First-principles data

[PBE+D3] LiH2OCl in Cmcm, No. 63, (100)-plane biaxial strain: +1.5%: CBM effective mass = 0.48 m₀